First-principles data

DFT (r2SCAN) gives Nb8TaZr3 in R3m, rhombohedral (+1% biaxial strain in the (10-10) plane) a mean density of states in a window of roughly ±0.4 eV centred on E_F of 1.463 states/eV per atom, an E_strained − E_unstrained of 1.680 meV per atom and a mean in-plane stress σ_∥ (positive = tensile) of 1.365 GPa.
MACE-MPA-0 (machine-learned potential) predicts that CdHgS5Zn3 in R3m, rhombohedral has a volume of 23 Å^3/atom.
DFT-PBEsol predicts that FePdTi2 in P4/mmm, tetragonal has a total magnetic moment per atom of 0.1 Bohr magnetons per atom.
DFT-PBEsol gives BaAuAg in C2/m (-0.75% uniaxial strain along [100]) a mean density of states in a window of roughly ±0.2 eV centred on E_F of 0.401 states/eV per atom, an E_strained − E_unstrained of 0.201 meV per atom and a uniaxial tensile stress (negative in compression) of -0.350 GPa.